Computed values

formula  symmetry  case  theory  result  measured
Hf2Ru3Sb2  R3m  (01-12) surface, ending in half a plane of Ru over 2 Hf  r²SCAN  E_vac − E_F 3.72 eV  -
TiGeO₄  I-4m2  (101) face, terminated by O over Ti, from the bulk band edges  HSE  electron affinity (EA) 4.11 eV  -
Ge₀.₅Si₀.₅  Fd-3m  random substitutional alloy  HSE  calculated E_gap 1.06 eV  Si0.5Ge0.5 (alloy, amorphous): optical gap 1.43 eV (film, hydrogenated a-Si,Ge:H, about 50 at.% Ge, magnetron sputtered, Tauc plot)
CsTmCdTe₃  Cmcm  (011) face, terminated by Cd over Te  r²SCAN+rVV10  outward displacement of the outermost Cd atoms relative to the slab centre -0.29 Å  -